First-principles data

Within MACE-MPA-0 (machine-learned potential), In3Al2P2As3 (Imm2) is found to have a bulk modulus of 67 GPa.

Within AM05, half-Heusler ZrPdGe (F-43m) is found to have a bulk modulus of 144 GPa.

Within PET-OMat-S (machine-learned potential), ordered Mg0.25Hg0.25Zn0.5Te (P3m1, #156) is found to have a bulk modulus of 37 GPa.

Within r²SCAN, CaSb2SnO6 (R3, #146) (remark: doubtful) is found to have a bulk modulus of 68 GPa.

Within GGA-PBEsol, CsKPb2O3 (C2) is found to have a bulk modulus of 20 GPa.

Within PET-MAD-S 1.6+D3(BJ) (machine-learned potential), SiGe3Te4I4 (P1) is found to have a bulk modulus of 16 GPa.

Within GGA-PBEsol, LiAuCaGe2 (I-4m2, #119) is found to have a bulk modulus of 69 GPa.

Within GGA-PBEsol, CoAl2 (Fm-3m) is found to have a bulk modulus of 125 GPa.

Within GGA-PBEsol, BeNaAs (P4/nmm, #129) is found to have a bulk modulus of 48 GPa.

La2PtAuZn4 (Amm2) was studied in GGA-PBEsol, where its bulk modulus equals 90 GPa.

NbVPt3Zn (I4/mmm) was studied in GGA-PBEsol, where its bulk modulus equals 236 GPa.

Within GGA-PBEsol, Ga3Ti4 (P6/mmm, #191) is found to have a bulk modulus of 131 GPa.

La2GeSi (Pmc21) was studied in GGA-PBEsol, where its bulk modulus equals 72 GPa.

Within PET-OMat-S (machine-learned potential), Al2GaPtCa (I4mm, #107) is found to have a bulk modulus of 80 GPa.

Sn3SSe2 (C2/m, #12) was studied in PET-OMat-S (machine-learned potential), where its bulk modulus equals 50 GPa.

Within PET-MAD-S 1.6+D3(BJ) (machine-learned potential), Y3LaTeSe3At4 (Cm, #8) is found to have a bulk modulus of 22 GPa.